Calculated properties

Crystal	Symmetry	Case	Theory	Remark	Result
4H-CSi	-	complex formed by substitutional Ga on the Si site and substitutional Sc on the Si site (Ga_Si–Sc_Si), 4H polytype, charge -1, spin 1/2, on the hexagonal site of Si and the quasi-cubic site of Si, about Cs symmetry, nucleus: C with 4 Si at 1.87 to 1.90 Å, 2.82 Å from the atom with the most spin, mean of 2 alike	r2SCAN on HSE06 geometries	in a test radical the isotropic part was over 25% off the all-electron value	isotropic ¹³C hyperfine coupling constant 15.9 MHz; dipolar ¹³C hyperfine coupling constant T (A∥ = a_iso + 2T) 6.30 MHz
cubic C	Fd-3m	complex formed by a Mg substitutional and an O substitutional (Mg_C–O_C), charge 0, spin 1, about Cs symmetry, nucleus: C with 3 C at 1.49 to 1.50 Å and 1 Mg at 2.43 Å, with the most spin	PBEsol on HSE06 geometries	the ground state is unsure	isotropic ¹³C hyperfine coupling constant 51.3 MHz; dipolar ¹³C hyperfine coupling constant T (A∥ = a_iso + 2T) 34.9 MHz; Voronoi spin population of the atom 0.590 electrons